Computed values

Task: estimate the r2SCAN + spin-orbit coupling result for rhombohedral platinum diselenide [R$\bar{3}$m, no. 166] (remark: The undoped crystal's own electrons and holes change the coefficient by 10 μV/K or more up to 10¹⁹ per cm³ at 300 K, up to 10²⁰ at 600 K and up to 10²⁰ at 900 K, and the second set's often at heavier doping and lower temperature too. Those values, of which some even have their sign reversed, hang on the gap, and on giving electrons and holes the same relaxation time. r2SCAN usually makes a gap too narrow. HSE06 gives these bands a gap of 0.46 eV).
Answer: thermoelectric power of the undoped crystal parallel to the a axis at room temperature -339 μV K⁻¹, thermoelectric power of the undoped crystal parallel to the a axis at 600 K -183 μV K⁻¹, thermoelectric power of the undoped crystal parallel to the a axis at 900 K -134 μV K⁻¹, undoped thermopower at room temperature with ∇T along c -84 μV K⁻¹, undoped thermopower at 600 K with ∇T along c -108 μV K⁻¹ and undoped thermopower at 900 K with ∇T along c -124 μV K⁻¹

Task: estimate the r2SCAN+rVV10 and HSE06 result for orthorhombic C$_{6}$H$_{8}$MnO$_{4}$S$_{2}$ [P2$_{1}$2$_{1}$2, no. 18].
Answer: max. energy harvesting FoM 0.23 GPa